First-principles data

Within r²SCAN+rVV10, W(CO)6 adsorbed on Ge(100)-(2×1), with one OH and one H on each dimer, and every OH on the same side of the row (coverage 0.78 per nm², intact) is found to have a Bader net charge on the adsorbed molecule or its fragments of -0.05 e and a VL shift upon adsorption of 0.01 eV. atomic Mo adsorbed on Si-terminated Mo3Si(110) precovered with 5.9 O per nm² (1.35 nm² cell) was studied in rev-vdW-DF2 (remark: the layer rearranges into a higher form than its reference, and a lower one may exist), where its net adsorbate charge (Bader partitioning of the electron density) equals 0.57 e, its ΔΦ_ads equals -0.06 eV and its maximum harmonic vibrational wavenumber of the adsorbate equals 226 1/cm. Within rev-vdW-DF2, CH3OH on CO-precovered Ru(0001) (5.9 CO/nm²) (periodic surface cell of 1.02 square nanometres) is found to have a net adsorbate charge (Bader partitioning of the electron density) of 0.09 e, a ΔΦ_ads of -0.45 eV and a maximum harmonic vibrational wavenumber of the adsorbate of 3333 1/cm. Within r²SCAN+rVV10, W(NtBu)2(NMe2)2 adsorbed on Si0.5Ge0.5(100), with OH on each dimer's Si and H on its Ge, on alternate sides of the row (associative (non-dissociative) adsorption at 0.41 nm⁻²) (remark: one random arrangement of the alloy) is found to have a Bader net charge on the adsorbed molecule or its fragments of 0.04 e and a VL shift upon adsorption of -0.12 eV. Within r²SCAN+rVV10, SiH2(NMe2)2 adsorbed on Si(111), with one H on each top Si atom (associative (non-dissociative) adsorption at 0.87 nm⁻²) is found to have a Bader net charge on the adsorbed molecule or its fragments of 0.00 e and a VL shift upon adsorption of 0.24 eV. Within rev-vdW-DF2, atomic Cu adsorbed on Al-terminated θ-CuAl2(001) precovered with 5.5 Cu per nm² (periodic surface cell of 1.46 square nanometres) (remark: the surface itself rearranges; an adsorbed state may be short-lived; the layer has a lower arrangement that the search missed) is found to have a net adsorbate charge (Bader partitioning of the electron density) of -1.13 e, a ΔΦ_ads of -0.03 eV and a maximum harmonic vibrational wavenumber of the adsorbate of 182 1/cm. CH3CH2SH on clean Au(111) (associative (non-dissociative) adsorption at 0.86 nm⁻²) was studied in r²SCAN+rVV10 (remark: the real surface's reconstruction is left out), where its Bader net charge on the adsorbed molecule or its fragments equals 0.22 e and its change in work function on adsorption (ΔΦ) equals -0.89 eV. the SiClI2 adsorbate on the Si termination of HfSi(210) (axis convention b < c < a) was studied in rev-vdW-DF2 (remark: some starts fell apart, so it may be short-lived), where its net adsorbate charge (Bader partitioning of the electron density) equals -0.73 e, its change in work function due to adsorption of one adsorbate per 1.07 nm² equals 0.42 eV and its maximum harmonic vibrational wavenumber of the adsorbate equals 469 1/cm. C2H5 adsorbed on Mo(110) precovered with 10.7 F per nm² (1.12 nm² cell) was studied in rev-vdW-DF2 (remark: the layer rearranges into a higher form than its reference, and a lower one may exist; the layer has a lower arrangement that the search missed), where its net adsorbate charge (Bader partitioning of the electron density) equals -0.29 e, its ΔΦ_ads equals -0.33 eV and its maximum harmonic vibrational wavenumber of the adsorbate equals 3046 1/cm. Within rev-vdW-DF2, TiBr adsorbed on Si/Ti-terminated C54-TiSi2(131) (axes a < b < c) is found to have a net adsorbate charge (Bader partitioning of the electron density) of 0.47 e, a change in work function due to adsorption of one adsorbate per 1.11 nm² of -0.03 eV and a maximum harmonic vibrational wavenumber of the adsorbate of 289 1/cm. Within rev-vdW-DF2, Cu(CH3CH(CH3)NC(CH2)NCH(CH3)CH3) adsorbed on Al/Cu-terminated η2-CuAl(001) (axes b < c < a) is found to have a net adsorbate charge (Bader partitioning of the electron density) of -1.87 e, a change in work function due to adsorption of one adsorbate per 1.48 nm² of -0.63 eV and a maximum harmonic vibrational wavenumber of the adsorbate of 3075 1/cm. Cl* on Si-terminated CoSi2(111) with I preadsorbed at a coverage of 6.3 nm⁻² (periodic surface cell of 1.12 square nanometres) was studied in rev-vdW-DF2 (remark: the layer has a lower arrangement that the search missed), where its net adsorbate charge (Bader partitioning of the electron density) equals -0.66 e, its ΔΦ_ads equals 0.23 eV and its maximum harmonic vibrational wavenumber of the adsorbate equals 287 1/cm. PtF6 adsorbed on Si-terminated PtSi(011) (axes b < a < c) carrying 2.5 preadsorbed H per nm² (periodic surface cell of 1.58 square nanometres) was studied in rev-vdW-DF2 (remark: it may split as it lands), where its net adsorbate charge (Bader partitioning of the electron density) equals -1.89 e, its ΔΦ_ads equals 1.33 eV and its maximum harmonic vibrational wavenumber of the adsorbate equals 604 1/cm. EtSH adsorbed on bare diamond(100), with symmetric dimers (2×1) (coverage 0.99 per nm², intact) was studied in r²SCAN+rVV10 (remark: a lower magnetic state wasn't used; at best metastable, as a reacted form is lower in r2SCAN+rVV10), where its Bader net charge on the adsorbed molecule or its fragments equals 0.27 e and its VL shift upon adsorption equals -0.95 eV. Within rev-vdW-DF2, adsorbed CH3CC on RhAl(110) (mixed Al/Rh termination, AlCl precoverage 4.9 nm⁻²) (periodic surface cell of 1.01 square nanometres) is found to have a net adsorbate charge (Bader partitioning of the electron density) of -0.65 e, a ΔΦ_ads of -0.43 eV and a maximum harmonic vibrational wavenumber of the adsorbate of 3004 1/cm. Within rev-vdW-DF2, cyclo[CCH2CH2CHCHCHCH2CH] adsorbed on Ir(100) is found to have a net adsorbate charge (Bader partitioning of the electron density) of -0.09 e, a change in work function due to adsorption of one adsorbate per 1.19 nm² of -1.28 eV and a maximum harmonic vibrational wavenumber of the adsorbate of 2991 1/cm.